- W3Ge2Si4(100) slab (Fmm2, orthorhombic), 6.9 Å thin film: GGA-PBE surface energy σ 2.01 J/m^2
- HfC (P63mc), (11-20) surface, 7.6 Å film: DFT-LDA (remark: doubtful: it includes the strain energy of another functional's geometry) surface energy σ 0.50 J/m^2; vs measured: HfC (phase not stated): mean surface energy = 1.825 J/m² (1773 K, multiphase equilibrium)
- LaYO3 (C2/m), (001) surface, 11.4 Å film: r2SCAN meta-GGA surface energy σ 0.84 J/m^2
- ordered W0.5Mo0.5Si2(100) slab (C2/m, monoclinic), 15.6 Å thin film: GGA-PBEsol surface energy σ 2.72 J/m^2
- HfO2 (P42/nmc), (100) surface, 9.0 Å film: GGA-PBEsol (remark: doubtful: it includes the strain energy of another functional's geometry) surface energy σ 1.66 J/m^2
- C40 NbSi2(0001) slab, 8.8 Å thin film: r2SCAN meta-GGA (remark: doubtful: it includes the strain energy of another functional's geometry) surface energy σ 2.36 J/m^2
- cubic VC(001) slab, 16.5 Å thin film: r2SCAN meta-GGA surface energy σ 1.35 J/m^2; vs measured: VC (Fm-3m): mean surface energy = 1.35 J/m²
- YNbO4(001) slab (P2/c, monoclinic), 10.5 Å thin film: GGA-PBEsol surface energy σ 1.02 J/m^2